HSE06 gives HfSiO4/Si(001) interface with a nearby oxygen vacancy (2.7 Å into the amorphous HfSiO4 from interface 1, the upper (001) face of Si against HfSiO4, total charge 0, reaction: the O vacancy + H2 → 2 H on its cations) (remark: one path at one site in one model; an end point may not be fully relaxed; not checked against measurements) a relative energy of the initial state (zero: separated neutral site and H2 gas molecule) of 0.20 eV.
HISS predicts that an ordinary In–O bond near the interface between the Al2O3 film and the cation-terminated In0.5Ga0.5As(001) surface (0.5 Å into the amorphous Al2O3 from interface 1, the upper cation-terminated (001) face of In0.5Ga0.5As against Al2O3, total charge 0, reaction: among the atoms of In-O + H2, a step that breaks As-In, As-In, Ga-O, In-O and H-H and forms In-O, In-O, Ga-H and O-H) (remark: one path at one site in one model; not checked against measurements) has a relative energy of the initial state (zero: separated neutral site and H2 gas molecule) of 0.53 eV.